Computed values

Task: estimate the hybrid DFT (HSE06) result for a film, in (100) orientation, of FeCo4Ge (about 15 Å thick (on the ordered crystal's own axes), with Ni for the outermost Co).
Answer: theoretical bandgap 0.00 eV

Task: estimate the optPBE-vdW result for a bismuth-on-aluminum substitution (site 1 of 7) in MoAl4 (space group Cm) (4.17% Bi).
Answer: DOS within ~0.4 eV of E_F 0.221 states/eV per atom

Q: What does hybrid DFT (HSE06) give for LaAl4 (space group Immm)?
A: The DOS within ~0.4 eV of E_F is 0.409 states/eV per atom.

Q: What does DFT (LDA) give for the (10-11) surface of HgAs2 (space group P-3m1) (13.9 Å film)?
A: The work function Φ is 4.79 eV.

Task: estimate the DFT (r2SCAN) result for a (100)-oriented surface of Zr2TaGe2 (space group P4/mbm) (6.9 Å film).
Answer: mean distance to the closest neighbouring atom 2.694 Å, film thickness (nucleus to nucleus) 5.627 Å and shortest nearest-neighbor distance 2.630 Å

Q: What does HSEsol+SOC give for a film, in (101) orientation, of Ca4PtAu (about 12 Å thick ({111} on the underlying cubic axes), with Sr for the outermost Ca)?
A: The work function Φ is 2.51 eV.

Task: estimate the mBEEF result for a (11-20)-oriented surface of LiLuTe2 (space group R-3m) (6.3 Å film).
Answer: electron affinity χ 3.72 eV

Task: estimate the r2SCAN+D3(BJ)-ATM result for a neutral Se-on-S antisite (next to 1 Hf and 2 Pt) in HfPt3S2Se6 (space group Cm) (24-atom cell).
Answer: theoretical width of the largest electronic gap close to E_F 0.294 eV and theoretical occupied-unoccupied gap 0.294 eV

Q: What does hybrid DFT (HSE06) give for a silicon-on-bismuth substitution in Ag4SnBi (space group F-43m) (1 in 4)?
A: The DOS within ~0.4 eV of E_F is 0.283 states/eV per atom.

Task: estimate the DFT-PBEsol result for a (101)-oriented surface of Ga2Te5 (space group I4/m) (5.1 Å film).
Answer: specific surface energy 0.17 J/m²

Q: What does hybrid DFT (HSE06) give for Zr4CuSe4S4 (space group F-43m) (remark: doubtful: it includes the strain energy of another functional's geometry)?
A: The E_f is -1.52 eV per atom.

Task: estimate the hybrid DFT (HSE06) result for a neutral gallium-site vacancy (site 3 of 3) in La2Au3ZnGa4 (space group P-4m2) (30-atom cell, from the pure elements) (remark: doubtful: it includes the strain energy of another functional's geometry).
Answer: formation energy E_f 1.85 eV

Task: estimate the TASK result for Pd2AuCu2 (space group C2/m).
Answer: DOS within ~0.2 eV of E_F 0.294 states/eV per atom

Q: What does DFT (r2SCAN) give for Ru substituting for Rh in Rh2CuGe (space group Fm-3m) (1 in 16) (remark: doubtful)?
A: The DOS within ~0.4 eV of E_F is 0.465 states/eV per atom.

Task: estimate the rVV10 result for Hf2TiSe4Te2 (space group C2/m) (remark: without LO-TO splitting).
Answer: highest-frequency Γ mode without LO–TO splitting 242 cm-1

Q: What does DFT (r2SCAN) give for a (001)-oriented surface of YScPd (space group Pnma) (8.3 Å film)?
A: The specific surface energy is 1.23 J/m².

Q: What does DFT-PBEsol give for a (100)-oriented surface of FeB (space group Cmcm) (5.7 Å film)?
A: The specific surface energy is 3.63 J/m².

Task: estimate the r2SCAN+rVV10 result for an yttrium-on-lanthanum substitution in LiLa2FeO6 (space group R-3) (1 in 8) (remark: not the ground state).
Answer: M_tot per cell 12 μB and largest atomic spin magnetic moment 2.445 μB

Task: estimate the DFT (r2SCAN) result for a neutral potassium-site vacancy in KH2CoPO5 (space group Pmn2_1) (40-atom cell) (remark: doubtful).
Answer: theoretical width of the largest electronic gap close to E_F 1.207 eV and theoretical occupied-unoccupied gap 0.020 eV

Task: estimate the DFT-PBEsol result for a silver-on-zirconium substitution in Zr4Co7Ge6 (space group Im-3m) (1 in 8).
Answer: substitution energy E_sub 2.97 eV

Q: What does r2SCAN+D3(BJ)-ATM give for As substituting for N (next to 1 Al, 1 Ge and 2 Mg) in MgAl2GeN4 (space group Pm) (1 in 16)?
A: The substitution energy E_sub is 4.95 eV.

Task: estimate the PET-MAD-S 1.6 (machine-learned potential) result for SrCaAg2 (space group P4/mmm).
Answer: lowest zone-center optical phonon frequency (negative if imaginary) 64.21 cm-1

Task: estimate the SG4 result for the (0001) surface of AgCu2Al4 (space group R-3m) (15.3 Å film) (remark: doubtful).
Answer: DOS within ~0.2 eV of E_F 0.318 states/eV per atom

Q: What does HSE12s give for Au substituting for Nb in LiNbO2 (space group P63/mmc) (1 in 8)?
A: The theoretical occupied-unoccupied gap is 0.582 eV, the M_tot per cell is 2 μB and the largest atomic spin magnetic moment is 0.347 μB.